First-principles data

Q: What does DFT-r2SCAN give for an O atom (neighbours Ga at 1.86 Å (which has 4 O), Zn at 1.99 Å (4 O), In at 2.13 Å (5 O); 1.7 Å from the defect) at an O vacancy (charge +2; the missing O was bonded to 1 In, 1 Ga and 1 Zn; nearest metals Zn at 2.0 Å, In at 2.3 Å, Ga at 2.9 Å, Zn at 3.2 Å and Ga at 3.3 Å) in reduced-density amorphous InGaZnO4 (ρ = 4.75 g cm⁻³) (remark: not checked against measurements; a learned potential made the glass; without the cell's charged background, about 0.2 eV higher per unit of positive charge; with the core hole its sign may differ)?
A: The initial-state O 1s binding-energy shift (relative to its element's mean in the defect-free film) is 0.58 eV and the initial-state O 1s binding-energy shift (relative to the same atom without the defect) is 0.77 eV.

Q: What does DFT-r2SCAN give for an O atom (bonded to 2 In and 1 Ga; 3.26 Å from the defect) at an O vacancy (charge 0; the missing O was bonded to 2 In and 1 Ga; nearest metals In at 1.5 Å, In at 1.8 Å, Ga at 1.9 Å, Ga at 3.5 Å and In at 3.6 Å) in amorphous oxide of In and Ga in the atomic ratio 2:1 (remark: not checked against measurements; a learned potential made the glass; with the core hole its sign may differ)?
A: The initial-state O 1s binding-energy shift (relative to its element's mean in the defect-free film) is 0.32 eV and the initial-state O 1s binding-energy shift (relative to the same atom without the defect) is 0.01 eV.